Formula & Symmetry & Case & Theory & Result \\
\hline
TiZrHfS6 & R3, #146 & atomically thin sheet, 1-layer-thick film & r2SCAN+D3(BJ) & avg. NN distance r_NN 2.470 Å; out-of-plane distance between the outermost atoms 2.852 Å; a 6.195 Å \\
TiHfSi2 & Pmn2_1, #31 & (100) facet, slab thickness = 7.4 Å & GGA-PBE & avg. NN distance r_NN 2.498 Å; distance between the top and bottom atomic planes of the slab 5.757 Å; minimum interatomic distance 2.391 Å \\
KBiS2 & R-3m & (11-20) surface, 10.4 Å film & r²SCAN & avg. NN distance r_NN 2.812 Å; distance between the top and bottom atomic planes of the slab 8.719 Å; minimum interatomic distance 2.615 Å \\
Co3Ge2 & P-6m2, #187 & (11-20) facet, slab thickness = 5.8 Å & GGA-PBEsol & avg. NN distance r_NN 2.353 Å; distance between the top and bottom atomic planes of the slab 4.266 Å; minimum interatomic distance 2.272 Å \\